Simulation summary

## rock-salt YN in Fm-3m, +2.25% shear strain between [001] and [110]
DFT-HSE06 results
calculated Eg: 1.03 eV
measured: unstrained YN (Fm-3m): band gap = 1.5 eV

## GdCoPbSi2 in Aem2
BEEF-vdW results
calculated Eg: 0.00 eV

## KLaO2 in P63/mmc
AM05 results
calculated Eg: 3.87 eV

## In2AlSb3 in Cm
HSE06@PBE results
calculated Eg: 0.88 eV

## Ta3V4 in I4/mmm
mBEEF results
calculated Eg: 0.00 eV

## Ag2BrI, 2D sheet
HSEsol results
calculated Eg: 2.77 eV

## VCuZn2 in P4/mmm
PBEsol+DMFT results
remark: not the ground state
calculated Eg: 0.00 eV

## Be2SnGePAs3 in P1, at 0.5 GPa
r²SCAN50 results
calculated Eg: 3.31 eV

## C10H6S2 in P-1
r²SCANh results
calculated Eg: 3.33 eV

## ScTa2Al4 in I4/mmm
r²SCAN+D3(BJ)-ATM results
calculated Eg: 0.00 eV

## GaN4 in C2/m
DFT-HSE06 results
calculated Eg: 0.00 eV

## Rb2TaNbO6 in Imm2, +3.38% shear strain between [010] and [100]
DFT-HSE06 results
calculated Eg: 3.84 eV